Formula	Space group	System	Theory	Remark	¹¹⁵In isotropic hyperfine constant [MHz]	b(¹¹⁵In) (A∥ = a + 2b) [MHz]
InGaZnO4	P2/m, no. 10	Ir_Ga, Ga and Zn ordered in rows, charge 0, spin 1, about Cs symmetry, nucleus: In with 6 O at 2.16 to 2.25 Å, 3.72 Å from the atom with the most spin	PBEsol on HSE06 geometries	the isotropic part lacks core polarization	11.8	0.54
bixbyite In2O3	-	Cd_In, charge 0, spin 1/2, on the In site with 6 O at a mean 2.19 Å, about C2 symmetry, nucleus: In with 6 O at 2.13 to 2.20 Å, 4.14 Å from the atom with the most spin, mean of 2 alike	HSE06	the isotropic part lacks core polarization	-27.6	-0.48
InP	-	Ga_P, charge +3, spin 1/2, about Cs symmetry, nucleus: In with 4 P at 2.54 to 2.59 Å, 5.72 Å from the atom with the most spin, mean of 2 alike	PBEsol on HSE06 geometries	this charge is never the stable one; the isotropic part lacks core polarization	61.3	9.36